Calculated properties

## BaGeSe4Zn (Ama2, No. 40), 600 K
r²SCAN+rVV10 results
50% quantile of the κ_L-weighted phonon frequency distribution for a 100 nm grain size: 35 1/cm
90% quantile of the κ_L-weighted phonon frequency distribution for a 100 nm grain size: 105 1/cm

## Ba3IrLaO9Ru (P63mc, No. 186), 300 K
DFT (r2SCAN) results
50% quantile of the κ_L-weighted phonon frequency distribution for a 100 nm grain size: 58 1/cm
90% quantile of the κ_L-weighted phonon frequency distribution for a 100 nm grain size: 286 1/cm

## Ba2F2GeS3 (Pnma, No. 62), 300 K
DFT (r2SCAN) results
50% quantile of the κ_L-weighted phonon frequency distribution for a 100 nm grain size: 50 1/cm
90% quantile of the κ_L-weighted phonon frequency distribution for a 100 nm grain size: 190 1/cm

## In4MnS8Sn (R3m, No. 160), 300 K
DFT (r2SCAN) results
50% quantile of the κ_L-weighted phonon frequency distribution for a 100 nm grain size: 41 1/cm
90% quantile of the κ_L-weighted phonon frequency distribution for a 100 nm grain size: 116 1/cm

## Cr3Mg2NiS8 (R-3m, No. 166), 300 K
DFT (r2SCAN) results
50% quantile of the κ_L-weighted phonon frequency distribution for a 100 nm grain size: 76 1/cm
90% quantile of the κ_L-weighted phonon frequency distribution for a 100 nm grain size: 212 1/cm

## B10CaLa2O19 (C2, No. 5), 600 K
DFT (r2SCAN) results
50% quantile of the κ_L-weighted phonon frequency distribution for a 100 nm grain size: 77 1/cm
90% quantile of the κ_L-weighted phonon frequency distribution for a 100 nm grain size: 561 1/cm

## CuGaS2 (Pmn21, No. 31), 300 K
DFT (r2SCAN) results
50% quantile of the κ_L-weighted phonon frequency distribution for a 100 nm grain size: 51 1/cm
90% quantile of the κ_L-weighted phonon frequency distribution for a 100 nm grain size: 120 1/cm

## Ba2SSe (R-3m, No. 166), 300 K
r²SCAN+rVV10 results
50% quantile of the κ_L-weighted phonon frequency distribution for a 100 nm grain size: 60 1/cm
90% quantile of the κ_L-weighted phonon frequency distribution for a 100 nm grain size: 101 1/cm

## Ba2Sb2Zn (Ibam, No. 72), 300 K
r²SCAN+rVV10 results
50% quantile of the κ_L-weighted phonon frequency distribution for a 100 nm grain size: 42 1/cm
90% quantile of the κ_L-weighted phonon frequency distribution for a 100 nm grain size: 87 1/cm

## BaO6RuTe (P312, No. 149), 300 K
DFT (r2SCAN) results
50% quantile of the κ_L-weighted phonon frequency distribution for a 100 nm grain size: 69 1/cm
90% quantile of the κ_L-weighted phonon frequency distribution for a 100 nm grain size: 231 1/cm

## AlCl3 (C2/m, No. 12), 600 K
r²SCAN+rVV10 results
50% quantile of the κ_L-weighted phonon frequency distribution for a 100 nm grain size: 72 1/cm
90% quantile of the κ_L-weighted phonon frequency distribution for a 100 nm grain size: 195 1/cm

## RbNdP4O12 (C2/c), at 300 K
DFT (r2SCAN) results
50% quantile of the κ_L-weighted phonon frequency distribution for a 100 nm grain size: 54 1/cm
90% quantile of the κ_L-weighted phonon frequency distribution for a 100 nm grain size: 388 1/cm

## MnSnSe4 (P2/m), at 600 K
r²SCAN+rVV10 results
50% quantile of the κ_L-weighted phonon frequency distribution for a 100 nm grain size: 57 1/cm
90% quantile of the κ_L-weighted phonon frequency distribution for a 100 nm grain size: 102 1/cm

## AlK2NaO3 (Cmme, No. 67), 600 K
DFT (r2SCAN) results
50% quantile of the κ_L-weighted phonon frequency distribution for a 100 nm grain size: 93 1/cm
90% quantile of the κ_L-weighted phonon frequency distribution for a 100 nm grain size: 432 1/cm

## CrGeSe3 (R-3, No. 148), 300 K
r²SCAN+rVV10 results
50% quantile of the κ_L-weighted phonon frequency distribution for a 100 nm grain size: 56 1/cm
90% quantile of the κ_L-weighted phonon frequency distribution for a 100 nm grain size: 101 1/cm

## BiMnIrO6 (P42nm), at 600 K
r²SCAN+U results
50% quantile of the κ_L-weighted phonon frequency distribution for a 100 nm grain size: 73 1/cm
90% quantile of the κ_L-weighted phonon frequency distribution for a 100 nm grain size: 287 1/cm